Computed values

- V3Co5 (space group Cmmm, no. 65): r²SCAN mean Bader charge (V) 1.03 e, mean Bader charge (Co) -0.62 e
- La3MoO7 (space group Pmn2_1, no. 31): r²SCAN+U mean Bader charge (La) 2.15 e, mean Bader charge (Mo) 2.64 e, mean Bader charge (O) -1.30 e
- TbPt2Ge2 (space group P4/nmm, no. 129): r²SCAN mean Bader charge (Tb) 1.74 e, mean Bader charge (Pt) -1.19 e, mean Bader charge (Ge) 0.32 e
- Cs8O3Cl2 (space group C2/m, no. 12): r²SCAN+rVV10 mean Bader charge (Cs) 0.76 e, mean Bader charge (O) -1.45 e, mean Bader charge (Cl) -0.87 e
- Na3UI2Br6 (space group C2/m, no. 12): r²SCAN+U mean Bader charge (Na) 0.88 e, mean Bader charge (U) 2.30 e, mean Bader charge (I) -0.78 e, mean Bader charge (Br) -0.56 e
- Cr(BF4)Cl (space group C2/m): r²SCAN+U+rVV10 mean Bader charge (Cr) 1.53 e, mean Bader charge (B) 2.53 e, mean Bader charge (Cl) -0.63 e, mean Bader charge (F) -0.85 e
- La5Co2Al2 (space group Pbam, no. 55): r²SCAN mean Bader charge (La) 0.79 e, mean Bader charge (Co) -1.54 e, mean Bader charge (Al) -0.45 e
- AgZnGa2 (space group C2/c, no. 15): r²SCAN mean Bader charge (Ag) -0.23 e, mean Bader charge (Zn) 0.11 e, mean Bader charge (Ga) 0.06 e
- Ca4AgAl3 (space group Pmm2, no. 25): r²SCAN mean Bader charge (Ca) 1.32 e, mean Bader charge (Ag) -1.85 e, mean Bader charge (Al) -1.15 e
- Hf4TaRu5 (space group P4/mmm): r²SCAN mean Bader charge (Hf) 1.57 e, mean Bader charge (Ta) 1.22 e, mean Bader charge (Ru) -1.50 e
- Sc5ZrAg4 (space group P4/mmm, no. 123): r²SCAN mean Bader charge (Sc) 1.43 e, mean Bader charge (Zr) -0.95 e, mean Bader charge (Ag) -1.55 e
- La6Ge2RuS14 (space group P3, no. 143): r²SCAN mean Bader charge (La) 1.94 e, mean Bader charge (Ge) 1.44 e, mean Bader charge (Ru) 0.60 e, mean Bader charge (S) -1.08 e
- Cs3AcTa2O8 (space group P-3m1, no. 164): r²SCAN mean Bader charge (Cs) 0.86 e, mean Bader charge (Ac) 2.36 e, mean Bader charge (Ta) 2.75 e, mean Bader charge (O) -1.31 e
- Mg4VO5 (space group I4/m, no. 87): r²SCAN+U mean Bader charge (Mg) 1.75 e, mean Bader charge (V) 1.45 e, mean Bader charge (O) -1.69 e
- La3Pd2Cu (space group P2_1/m, no. 11): r²SCAN mean Bader charge (La) 1.29 e, mean Bader charge (Pd) -1.44 e, mean Bader charge (Cu) -0.98 e
- Ca2In3Sn (space group Pmm2): r²SCAN mean Bader charge (Ca) 1.31 e, mean Bader charge (In) -0.58 e, mean Bader charge (Sn) -0.86 e
- KAtO3 (space group R3m, no. 160): r²SCAN mean Bader charge (K) 0.87 e, mean Bader charge (At) 2.77 e, mean Bader charge (O) -1.22 e
- La4IrPt2 (space group C2/m, no. 12): r²SCAN mean Bader charge (La) 1.32 e, mean Bader charge (Ir) -1.88 e, mean Bader charge (Pt) -1.70 e
- MgHfSb (space group P4/nmm): r²SCAN mean Bader charge (Mg) 1.55 e, mean Bader charge (Hf) 0.44 e, mean Bader charge (Sb) -1.98 e
- Ca3Sn4Te8 (space group C2/m): r²SCAN+rVV10 mean Bader charge (Ca) 1.46 e, mean Bader charge (Sn) 0.77 e, mean Bader charge (Te) -0.93 e
- Ba2GdNpO6 (space group Fm-3m, no. 225): r²SCAN+U mean Bader charge (Ba) 1.60 e, mean Bader charge (Gd) 2.12 e, mean Bader charge (Np) 2.64 e, mean Bader charge (O) -1.33 e
- Y4RuCu2In (space group R-3m, no. 166): r²SCAN mean Bader charge (Y) 1.50 e, mean Bader charge (Ru) -2.28 e, mean Bader charge (Cu) -1.14 e, mean Bader charge (In) -1.45 e
- In4Br7 (space group C2/c, no. 15): r²SCAN+rVV10 mean Bader charge (In) 1.03 e, mean Bader charge (Br) -0.59 e
- Gd3Cu4Sn4 (space group Immm, no. 71): r²SCAN mean Bader charge (Gd) 1.49 e, mean Bader charge (Cu) -0.35 e, mean Bader charge (Sn) -0.77 e
- UIrGa (space group P-62m, no. 189): r²SCAN mean Bader charge (U) 1.49 e, mean Bader charge (Ir) -1.64 e, mean Bader charge (Ga) 0.15 e
- MgFeAl4 (space group Pmma): r²SCAN mean Bader charge (Mg) 1.54 e, mean Bader charge (Fe) -4.18 e, mean Bader charge (Al) 0.66 e
- Sr2SnS4 (space group Pnma): r²SCAN+rVV10 mean Bader charge (Sr) 1.57 e, mean Bader charge (Sn) 1.61 e, mean Bader charge (S) -1.19 e
- Heusler ScNi2In: r²SCAN mean Bader charge (Sc) 1.53 e, mean Bader charge (Ni) -0.76 e, mean Bader charge (In) -0.01 e
- GaTaO4 (space group Pna21): r²SCAN mean Bader charge (Ga) 2.05 e, mean Bader charge (Ta) 3.05 e, mean Bader charge (O) -1.28 e
- MnNpI6 (space group P-31m): r²SCAN+U+rVV10 mean Bader charge (Mn) 1.18 e, mean Bader charge (Np) 1.88 e, mean Bader charge (I) -0.51 e
- Pd6Sn2S (space group P-62m, no. 189): r²SCAN mean Bader charge (Pd) -0.17 e, mean Bader charge (Sn) 0.74 e, mean Bader charge (S) -0.45 e
- Y4Mg3Cu2 (space group C2/m, no. 12): r²SCAN mean Bader charge (Y) 1.11 e, mean Bader charge (Mg) 0.52 e, mean Bader charge (Cu) -3.01 e